Simulation summary

Si(111) with an on-top Cl monolayer (one per top Si) in which F replaces Cl at an areal density of 2.6 nm⁻², recoil ejection of F from the surface, primary knock-on atom F, 0.45 Å deeper than the outermost atom, 1 F–Si bond to the slab, directed along the normal toward vacuum, 1.15 nm² cell, 0 K by DFT-r2SCAN (remark: Bader's method divides the host's own bonds unreliably) → mean Bader charge ⟨q_Si⟩ of its bonding partners before the recoil 0.80 e